Computed values

model 2 of the (10-14) boundary between Ru grains with the most tightly packed atom removed by r2SCAN meta-GGA → segregation energy per defect -2.32 eV, boundary energy 2.185 J/m², excess volume 0.293 Å, specific resistance 0.612 fΩ m²
O2 on the oxygen-precovered (0001) surface of rhenium (1/4 monolayer O) by HSE06 (our DFT code) (remark: may be unconverged) → work function before O2 arrives 5.30 eV
oxygen migration along O–Si⁴⁺–O in amorphous SiO2 (model B, site 32, Si–O–Si angles of 129° and 137°) by HSE06 (CP2K, on relaxed structures) → energy change in the hop 0.100 eV
O2 on a monolayer of Pd on Pt(111), with oxygen at 3/8 ML, away from the pair by r2SCAN (our DFT code, free layers: 2, k points: 12, layers: 4) → O2 dissociation barrier 0.45 eV, O2 dissociative adsorption energy -0.79 eV, work function before O2 arrives 6.06 eV
a-Ni0.50Si0.50/Si (contact sample 4, dopant: Ga_Si, plane 3, site 3, NN: 4 Si) by HSE06 (VASP, unrelaxed, k points: 4) → segregation energy from the bulk -0.33 eV, shift of the electron barrier 0.423 eV
H3Si-NH2 bond activation by insertion of SiHF by ωB97M-V (PySCF, def2-TZVPD) → binding energy of the complex 77.97 kJ/mol
monolayer Pd/Os(0001) surface with adsorbed oxygen by the mean of r2SCAN and BEEF-vdW → O adsorption energy at 1/4 ML -0.79 eV, O adsorption energy from 1/4 to 1/2 ML -0.25 eV, O adsorption energy from 1/2 to 1 ML 1.02 eV, change in work function at 1/4 ML 1 eV, upright O vibration at 1/4 ML 452 cm⁻¹, energy of swapping the top two layers under oxygen 0.14 eV/atom
B-doped Rh Σ11(113) GB (tight substitutional site) by r2SCAN (our DFT code, on a learned potential's structure, grain ang: 16, mesh ang: 48, relaxed ang: 11) → segregation energy per defect -0.3 eV, boundary energy 0.12 J/m²
O-decorated Cu Σ5(310) grain boundary (one O atom in each of interstitial voids 1, 2 and 3) by r2SCAN (VASP, on a learned potential's structure, cutoff ev: 450, mesh ang: 32) → segregation energy per defect -1.20 eV
a Σ9(221) grain boundary in Cu with S in hole 1 by r2SCAN meta-GGA → excess volume 1.01 Å, specific resistance 0.778 fΩ m²
substitutional B on Si site 5 of plane 2, with 4 Si nearest neighbors, in wide sample 6 of an amorphous Ti0.50Si0.50 contact to Si by r2SCAN (VASP, relaxed, k points: 3) → segregation energy from the bulk -0.66 eV, shift of the electron barrier 0.147 eV, volume added by the dopant -13.8 Å³
O/Re/Cu/Re(0001) by r2SCAN (VASP, free layers: 2, k points: 12, layers: 4) → O adsorption energy at 1/4 ML -3.74 eV, upright O vibration at 1/4 ML 523 cm⁻¹
Σ11(113) GB in copper by r2SCAN (VASP, on a learned potential's structure, cutoff ev: 450, mesh ang: 32) → boundary energy 0.36 J/m²
C hopping along Si⁰-Si³⁺-O at a Si(110)/SiO2 interface, model G (entry 17: Si-Si 2.33 Å, Si-O-Si 136°) by HSE06 hybrid DFT → formation energy relative to the atom in crystalline Si 0.66 eV
a-Ni0.50Si0.50/Si (contact sample 3, dopant: B_Si, plane 3, site 2, NN: 4 Si) by HSE06+SOC → segregation energy from the bulk -0.3 eV, shift of the electron barrier 0.524 eV
C-doped a-Ti0.50(Si,Ge)0.50/Si0.5Ge0.5 junction (dopant in place of Ge at film site 1, adjacent to 5 Ti and 1 Ge, sample 13) by r2SCAN (our DFT code, on VASP's structure, k points: 4) → segregation energy from the bulk -0.85 eV, shift of the electron barrier 0.219 eV
O/Tb(0001) by r2SCAN (VASP, four layers) (remark: unreliable for Cr and the heavier lanthanides; may be unconverged) → change in work function at 1/4 ML 0.23 eV
Σ11(332) grain boundary in molybdenum with sulfur occupying interstitial position 2 by HSE06 (our DFT code, on a learned potential's structure, coarse mesh) → segregation energy per defect -2.75 eV
the insertion of SiCl2 into H3Si-Cl by CCSD(T) at the basis limit → insertion barrier 49.36 kJ/mol, reaction energy -146.61 kJ/mol
Ge hopping along O-Si⁴⁺-O at a Si(110)/SiO2 interface, model D (around 16: Si-O-Si 129° and 152°) by HSE06 hybrid DFT → formation energy relative to the atom in crystalline Si 3.67 eV
Mo Σ5(310) GB with a vacancy at its small-volume site by PET-MAD (a learned potential) → segregation energy per defect -2.62 eV, boundary energy 1.67 J/m², excess volume 0.215 Å
S_Si defect with 1 Ge and 3 Si in its coordination shell at site 1 in plane 1 of the Si0.5Ge0.5/a-Ti0.50(Si,Ge)0.50 junction (wide sample 6) by r2SCAN meta-GGA → volume added by the dopant 0.596 Å³, energy left once the dopant is taken out 0.00080 eV, volume change left once the dopant is taken out, in size 0.15 Å³
H3Si-OSiH3 bond activation by insertion of SiH2 by CCSD(T) (PySCF, jul-cc-pV(D+d)Z) → insertion barrier -17.37 kJ/mol
Σ7(123) grain boundary in Mo (structure 2) with C at interstitial site 1 and substitutional C at the compressed site by r2SCAN (VASP, on a learned potential's structure, coarse mesh) → segregation energy per defect -1.72 eV
Se in a void of the film (site 2, with 2 Ti and 6 Si as neighbours) at a contact of amorphous Ti0.50Si0.50 on Si, sample 1 by HSE06+SOC → segregation energy from the bulk -2.13 eV, shift of the electron barrier 0.046 eV
Ir Σ13(134) GB with interstitial C (site 3), substitutional F (expanded site) and substitutional N (compressed site) by r2SCAN (our DFT code, on a learned potential's structure, coarse mesh) → segregation energy per defect -0.74 eV, boundary energy 0.92 J/m²
interstitial Sb in the amorphous film of an a-Ti0.50Si0.50/Si contact (site 1, 4 Ti and 5 Si neighbors, sample 23) by r2SCAN (VASP, relaxed) → segregation energy from the bulk -0.94 eV, shift of the electron barrier -0.114 eV, volume added by the dopant 16.3 Å³
selenium diffusion via Si³⁺-O-Si⁴⁺ across site 26 (Si-O-Si bond angle of 138°) in model B of the SiO2/Si(110) interface by HSE06 hybrid DFT → migration barrier 0 eV
adsorbed oxygen on a single-layer Tc skin on Ru(0001) (slab strained by +2%) by r2SCAN (VASP, free layers: 2, k points: 12, layers: 4) → O adsorption energy at 1/4 ML -3.96 eV, O adsorption energy from 1/4 to 1/2 ML -3.59 eV, O adsorption energy from 1/2 to 1 ML -3.16 eV
oxygen on Rh(111), after 31.5 L of O2 at 450 K by kinetic Monte Carlo on r2SCAN (VASP) → oxygen coverage 0.39 ML
P for Si in plane 5 (site 3, with 1 Ge and 3 Si as neighbours) at a contact of amorphous Ti0.50(Si,Ge)0.50 on Si0.5Ge0.5, wide sample 3 by HSE06 (our DFT code, unrelaxed) → segregation energy from the bulk -0.77 eV, shift of the electron barrier -0.505 eV
B migration along the O–Si⁴⁺–O path in a-SiO2 containing an oxygen vacancy (around site 126, Si–O–Si angles 162° and 131°) by r2SCAN (VASP, relaxed, arrangements: 3, test path: True) → migration barrier 2.45 eV